Computed values

ordered CrBr₀.₅Cl₁.₅ (Pm) was studied in r²SCAN+U+rVV10 shifted to the HSE06 gap, where its n (λ = 589 nm, E at 20° to a) equals 1.81, its refractive index (589 nm, 11° from c) equals 1.90 and its n (E ∥ b, λ = 589 nm) equals 1.96.
Ca2 O6 Ta1 V1 (P1̄) was studied in r²SCAN+U, where its computed direct gap E_g^dir equals 1.36 eV and its computed E_gap with SO coupling equals 1.34 eV.
Within r²SCAN+rVV10, molybdenum nitride trichloride (P1̄) is found to have an elastic constant C44 of 11.1 GPa, an elastic constant C55 of 9.2 GPa, an elastic constant C66 of 7.2 GPa, an elastic constant C14 of 1.4 GPa, an elastic constant C15 of -0.3 GPa and an elastic constant C16 of 0.3 GPa.
Cl12 Li2 Sr5 (C2/m) was studied in r²SCAN+rVV10, where its energy separation between the two highest valence bands equals 0.00 eV.
Within r²SCAN, As1 Er1 O1 Zn1 (P4/nmm) (remark: 4f levels left out) is found to have a computed direct gap E_g^dir of 1.57 eV.
Within r²SCAN+rVV10 shifted to the HSE06 gap, C₆H₂BrF₃ (Pc) is found to have a threshold energy for direct absorption of 1 per micrometer of 5.29 eV, a computed blueshift of the absorption onset from the bandgap of 0.02 eV, a threshold energy for direct absorption of 10 per micrometer of 5.31 eV, an α_direct at λ = 589 nm of 0.00 per μm and a theoretical maximum power conversion efficiency of a 0.5 μm thick solar cell from direct absorption of 0.0 %.
C2 Ca1 Co1 Ru1 (I4̄m2) was studied in r²SCAN, where its minimum cobalt–carbon bond distance d_min equals 1.99 Å, its minimum ruthenium–carbon bond distance d_min equals 1.99 Å and its minimum calcium–carbon bond distance d_min equals 3.00 Å.
Mg2 Nb1 Pd8 (C2/m) was studied in r²SCAN, where its CIELAB lightness L* equals 84, its CIELAB a* (+ red, − green) equals -2, its CIELAB b* equals 0.00 and its CIELAB chroma C* equals 2.